reaction AlH3(N(CH3)3)* → AlH3* + N(CH3)3* on Ir(111) precovered with 1.9 hfac per nm², 1.61 nm² cell, hfac: hexafluoroacetylacetonate by RPBE//rev-vdW-DF2 (remark: the barrier may be too high, as the path starts above the reactants' lowest state; only an estimate, as no saddle converged; the clean surface's value is doubtful; the clean surface's cell may differ in width; further bonds break past the saddle) → transition-state destabilisation relative to the clean surface, both energies referenced to the gas (positive = less stable) 1.14 eV
elementary step CH₃OH(ad) → CH₂OH(ad) + H(ad) on acac-modified Mo(321) (ligand density 1.8 nm⁻²), 1.67 nm² cell, acac: acetylacetonate by RPBE//rev-vdW-DF2 (remark: the layer has a lower arrangement that the search missed; the clean surface's cell may differ in width) → transition-state destabilisation relative to the clean surface, both energies referenced to the gas (positive = less stable) 0.12 eV
reaction Rh(EtCp)(CO)2* + O* → Rh(cyclo[C(CHCH3)CHCHCHCH])(CO)2* + OH* on Rh(111) precovered with 7.6 O per nm², slab area 1.57 × 10⁻¹⁴ cm² per cell by rev-vdW-DF2 (remark: this method missed its lab check on clean surfaces' barriers; the layer has a lower arrangement that the search missed; the layer rearranges into a higher form than its reference, and a lower one may exist; the search may have missed a lower arrangement of the layer; the clean surface's cell may differ in width) → transition-state destabilisation relative to the clean surface, both energies referenced to the gas (positive = less stable) 1.52 eV
dissociation of adsorbed SiH₃Cl into adsorbed SiH₃ and Cl on the Br-covered, Si-terminated Mo₃Si(110) surface (7.4 Br nm⁻²), slab area 1.35 × 10⁻¹⁴ cm² per cell by r2SCAN+rVV10//rev-vdW-DF2 (remark: the same calculation in rev-vdW-DF2 missed its lab check on clean surfaces' barriers; the layer rearranges into a higher form than its reference, and a lower one may exist; it binds differently on the clean surface) → transition-state destabilisation relative to the clean surface, both energies referenced to the gas (positive = less stable) 2.44 eV
reaction SiH3N(CH3)2* → N(CH3)2* + SiH3* on Si-terminated MnP-type RhSi(011) (axes b < a < c) precovered with 7.6 Cl per nm², slab area 1.58 × 10⁻¹⁴ cm² per cell by optB88-vdW//rev-vdW-DF2 (remark: the same calculation in rev-vdW-DF2 missed its lab check on clean surfaces' barriers) → transition-state destabilisation relative to the clean surface, both energies referenced to the gas (positive = less stable) 0.73 eV
reaction Si2H6* → 2 SiH3* on Si-terminated CoSi2(111) precovered with 0.7 iPr-dad per nm², 1.49 nm² cell, iPr-dad: 1,4-diisopropyl-1,4-diazabutadiene by optB88-vdW//rev-vdW-DF2 (remark: the same calculation in rev-vdW-DF2 missed its lab check on clean surfaces' barriers; the clean surface's cell may differ in width) → transition-state destabilisation relative to the clean surface, both energies referenced to the gas (positive = less stable) -0.11 eV
cleavage of Si₂H₆* into SiH₃SiH₂* + H* on a δ-Ni₂Si(100) slab (cell axes b < a < c) terminated by Ni and pre-covered by 13.4 Si per nm², slab area 1.05 × 10⁻¹⁴ cm² per cell by rev-vdW-DF2 (remark: this method missed its lab check on clean surfaces' barriers; the surface itself rearranges; it binds differently on the clean surface) → transition-state destabilisation relative to the clean surface, both energies referenced to the gas (positive = less stable) 3.02 eV
TaCl(ads) → Ta(ads) + Cl(ads) on TaSi₂(101̄2) (Si termination) with 15.7 Si nm⁻² preadsorbed, slab area 1.53 × 10⁻¹⁴ cm² per cell by optB88-vdW//rev-vdW-DF2 (remark: the same calculation in rev-vdW-DF2 missed its lab check on clean surfaces' barriers; the layer has a lower arrangement that the search missed; the surface itself rearranges; the layer rearranges into a higher form than its reference, and a lower one may exist; the layer is metastable; only an estimate, as no saddle converged) → transition-state destabilisation relative to the clean surface, both energies referenced to the gas (positive = less stable) -1.06 eV